Relaxed structures from a DFT study of SiH4 adsorbed on Si-terminated C54-TiSi2(111) precovered with 10.3 Cl per nm²

They can include metastable forms and reference structures, such as a clean host or a free molecule. Learned potentials proposed many of the starting structures, and made any amorphous part.

A slab (Cl14H4Si49Ti24), relaxed in rev-vdW-DF2 with the first 30 atoms held:
91
Lattice="11.8869 0 0 -3.2621 11.4608 0 0 0 27.5" pbc="T T F"
Si 0.07 2.651 6
Si 6.014 2.651 6
Si 2.945 6.471 6
Si 8.889 6.471 6
Si -0.123 10.292 6
Si 5.82 10.292 6
Si 3.042 1.896 6.934
Si 8.986 1.896 6.934
Si -0.026 5.716 6.934
Si 5.917 5.716 6.934
Si 2.849 9.536 6.934
Si 8.792 9.536 6.934
Ti 5.072 0.384 7.256
Ti 11.016 0.384 7.256
Ti 2.004 4.204 7.256
Ti 7.947 4.204 7.256
Ti -1.065 8.024 7.256
Ti 4.879 8.024 7.256
Ti -0.968 3.448 8.19
Ti 4.975 3.448 8.19
Ti 1.907 7.269 8.19
Ti 7.85 7.269 8.19
Ti -1.162 11.089 8.19
Ti 4.782 11.089 8.19
Si 1.062 1.936 8.512
Si 7.005 1.936 8.512
Si 3.937 5.757 8.512
Si 9.88 5.757 8.512
Si 0.868 9.577 8.512
Si 6.812 9.577 8.512
Si 4.022 1.209 9.436
Si 9.965 1.21 9.435
Si 6.878 5.026 9.45
Si 0.935 5.026 9.45
Si -2.173 8.869 9.459
Si 3.772 8.868 9.46
Si 2.923 3.412 9.7
Si 8.867 3.413 9.699
Si -0.19 7.297 9.715
Si 5.754 7.297 9.716
Si 2.744 11.143 9.706
Si 8.684 11.144 9.701
Si 2.819 6.525 10.568
Si 8.762 6.523 10.569
Si -0.143 10.338 10.556
Si 5.796 10.341 10.556
Si 0.002 2.672 10.71
Si 5.945 2.673 10.711
Ti -1.128 5.001 11.019
Ti 4.815 5 11.017
Ti 2.061 1.147 11.104
Ti 8.002 1.15 11.101
Ti 1.868 8.826 11.26
Ti 7.806 8.822 11.257
Ti 1.846 4.181 11.857
Ti 7.79 4.179 11.858
Ti 4.989 0.329 11.961
Ti 10.933 0.337 11.956
Ti -1.179 7.962 12.023
Ti 4.769 7.96 12.025
Si -2.087 10.39 12.035
Si 3.922 2.729 12.072
Si 9.863 2.729 12.072
Si 3.874 10.396 12.056
Si 0.82 6.429 12.153
Si 6.763 6.424 12.156
Si 3.349 5.684 13.184
Si 9.292 5.686 13.185
Si 0.051 10.2 13.152
Si 6.031 10.17 13.151
Si 1.55 1.748 13.56
Si 7.483 1.729 13.56
Cl 2.86 8.031 13.554
Cl 8.804 8.031 13.563
Cl 0.581 3.707 13.99
Cl 6.532 3.692 13.995
Cl 5.973 7.036 14.162
Cl 0.035 7.06 14.156
Cl 5.748 0.606 14.375
Cl 11.707 0.624 14.367
Cl 2.766 1.835 15.248
Cl 3.497 5.299 15.228
Cl 9.448 5.294 15.226
Cl 8.695 1.788 15.252
Cl -0.066 10.038 15.257
Cl 6.039 9.998 15.255
H 3.13 9.4 16.342
H 1.637 7.566 16.921
Si 2.591 8.576 17.46
H 3.717 7.879 18.143
H 1.887 9.461 18.43

A slab (Cl14Si48Ti24), relaxed in rev-vdW-DF2 with the first 30 atoms held:
86
Lattice="11.8869 0 0 -3.2621 11.4608 0 0 0 27.5" pbc="T T F"
Si 0.07 2.651 6
Si 6.014 2.651 6
Si 2.945 6.471 6
Si 8.889 6.471 6
Si -0.123 10.292 6
Si 5.82 10.292 6
Si 3.042 1.896 6.934
Si 8.986 1.896 6.934
Si -0.026 5.716 6.934
Si 5.917 5.716 6.934
Si 2.849 9.536 6.934
Si 8.792 9.536 6.934
Ti 5.072 0.384 7.256
Ti 11.016 0.384 7.256
Ti 2.004 4.204 7.256
Ti 7.947 4.204 7.256
Ti -1.065 8.024 7.256
Ti 4.879 8.024 7.256
Ti -0.968 3.448 8.19
Ti 4.975 3.448 8.19
Ti 1.907 7.269 8.19
Ti 7.85 7.269 8.19
Ti -1.162 11.089 8.19
Ti 4.782 11.089 8.19
Si 1.062 1.936 8.512
Si 7.005 1.936 8.512
Si 3.937 5.757 8.512
Si 9.88 5.757 8.512
Si 0.868 9.577 8.512
Si 6.812 9.577 8.512
Si 4.022 1.21 9.435
Si 9.966 1.209 9.436
Si 0.934 5.026 9.45
Si 6.878 5.026 9.45
Si -2.172 8.868 9.459
Si 3.771 8.868 9.459
Si 2.923 3.413 9.699
Si 8.867 3.413 9.698
Si -0.19 7.296 9.715
Si 5.754 7.298 9.716
Si 2.742 11.144 9.703
Si 8.686 11.143 9.704
Si 2.82 6.525 10.569
Si 8.763 6.524 10.569
Si -0.146 10.34 10.556
Si 5.8 10.339 10.556
Si 0.001 2.672 10.71
Si 5.946 2.672 10.711
Ti -1.128 5 11.02
Ti 4.815 5.001 11.019
Ti 2.059 1.149 11.101
Ti 8.003 1.148 11.101
Ti 1.864 8.825 11.259
Ti 7.811 8.825 11.26
Ti 1.846 4.178 11.857
Ti 7.79 4.18 11.856
Ti 4.99 0.333 11.958
Ti 10.933 0.331 11.959
Ti -1.177 7.961 12.025
Ti 4.765 7.961 12.025
Si -2.076 10.394 12.048
Si 3.865 10.392 12.044
Si 3.92 2.728 12.072
Si 9.865 2.727 12.07
Si 0.821 6.426 12.154
Si 6.763 6.429 12.154
Si 3.347 5.685 13.185
Si 9.29 5.686 13.187
Si 0.073 10.182 13.153
Si 6.011 10.184 13.152
Si 1.543 1.732 13.558
Si 7.489 1.743 13.556
Cl 2.86 8.034 13.564
Cl 8.805 8.032 13.563
Cl 0.585 3.693 13.99
Cl 6.527 3.702 13.991
Cl 0.031 7.04 14.159
Cl 5.976 7.043 14.158
Cl 5.761 0.616 14.368
Cl 11.699 0.608 14.373
Cl 2.759 1.804 15.247
Cl 8.706 1.815 15.243
Cl 3.497 5.293 15.227
Cl 9.436 5.297 15.229
Cl 0.032 10.009 15.258
Cl 5.953 10.013 15.257
